Simulation summary

Calculations on Mo2 Nb2 V3 (R-3m) with PBEsol yield an elastic stiffness coefficient c$_{33}$ of 285.4 GPa, an elastic stiffness coefficient c$_{44}$ of 62.64 GPa, a Poisson's ratio (Voigt–Reuss–Hill average) of 0.388, a polycrystalline P-wave velocity of 5.784 km s⁻¹, a speed of sound (shear waves, polycrystal) of 2.479 km s⁻¹ and a Θ$_D$ (elastic) of 338.9 K.

With HSE06, we obtain for Nb3Ru2Mo2 (R-3m) an elastic stiffness coefficient c$_{33}$ of 378.0 GPa, an elastic stiffness coefficient c$_{44}$ of 117.9 GPa, a Poisson's ratio (Voigt–Reuss–Hill average) of 0.314, a polycrystalline P-wave velocity of 6.210 km s⁻¹, a speed of sound (shear waves, polycrystal) of 3.232 km s⁻¹ and a Θ$_D$ (elastic) of 430.4 K.

Calculations on Hg2 Mg1 Se1 Te2 (P3m1) with r2SCAN yield an elastic stiffness coefficient c$_{33}$ of 67.57 GPa, an elastic stiffness coefficient c$_{44}$ of 12.08 GPa, a Poisson's ratio (Voigt–Reuss–Hill average) of 0.344, a polycrystalline P-wave velocity of 3.073 km s⁻¹, a speed of sound (shear waves, polycrystal) of 1.498 km s⁻¹ and a Θ$_D$ (elastic) of 157.1 K.

With HSE06, we obtain for MnAl6Ge2 (P-62m) an elastic stiffness coefficient c$_{33}$ of 150.5 GPa, an elastic stiffness coefficient c$_{44}$ of 64.56 GPa, a Poisson's ratio (Voigt–Reuss–Hill average) of 0.253, a polycrystalline P-wave velocity of 6.483 km s⁻¹, a speed of sound (shear waves, polycrystal) of 3.727 km s⁻¹ and a Θ$_D$ (elastic) of 491.7 K.